DFT results

| crystal | space group | method | remark | ⟨ε_∞⟩ |
|---|---|---|---|---|
| Ag3ClBr2 | P-3m1, #164 | PBE | doubtful | 5.637 |